Calculated properties

NbAl (space group Pnma) by PET-OMAD-S (machine-learned potential) => V/N 16.5 A^3/atom
HgCd4STe4 (space group R3m) by MACE-MPA-0 (machine-learned potential) => V/N 34.7 A^3/atom
LaPbO (space group P4/nmm) by hybrid DFT (HSE06) => V/N 24.2 A^3/atom
Sr4PbO5 (space group I4) by DFT (r2SCAN) => V/N 17.3 A^3/atom